| Crystal | Symmetry | Theory | Cell volume per atom [A^3/atom] |
|---|---|---|---|
| Au₁₄CrZn | Amm2 | r²SCAN | 17 |